Crystal	Symmetry	Functional	Remark	Energy relative to the composition-weighted average of Li2BeSn and Li2BeGe in their F-43m forms [meV atom⁻¹]
ordered Li2BeSn0.25Ge0.75	#215	rSCAN	doubtful: it includes the strain energy of another functional's geometry	10.58
Li4Be2SnGe	P-4m2	GGA-PBEsol	-	11.29